{"compound": "iridium (Ir)", "space_group": "Fm-3m", "system": "(111) cleavage with F occupying interstitial sites on the fracture plane, 3.91 F per nm² or 1 per 4 primitive cells of the plane, neutral cell, cut between atomic planes 2.22 Å apart", "method": "r2SCAN", "remark": "r2SCAN probably overstates the clean faces' magnetism", "decohesion energy without relaxation at a separation of 0.25 Å beyond the equilibrium interplanar spacing [J m-2]": 0.181, "decohesion energy without relaxation at a separation of 0.45 Å beyond the equilibrium interplanar spacing [J m-2]": 0.468, "decohesion energy without relaxation at a separation of 0.49 Å beyond the equilibrium interplanar spacing [J m-2]": 0.530, "decohesion energy without relaxation at a separation of 0.65 Å beyond the equilibrium interplanar spacing [J m-2]": 0.774, "decohesion energy without relaxation at a separation of 0.9 Å beyond the equilibrium interplanar spacing [J m-2]": 1.109, "decohesion energy without relaxation at a separation of 2.2 Å beyond the equilibrium interplanar spacing [J m-2]": 1.887}
{"compound": "TaN", "space_group": "P-6m2", "system": "cleavage through a sheet of Mo on Ta sites in the (10-10) plane, WC-type structure, 2.95 Mo per nm² or 1 per 4 primitive cells of the plane, neutral cell, cut between atomic planes 1.70 Å apart, with N outermost on one side and Ta on the other", "method": "r2SCAN", "remark": "r2SCAN probably overstates the clean faces' magnetism", "unrelaxed W_sep at large separation [J m-2]": 6.254}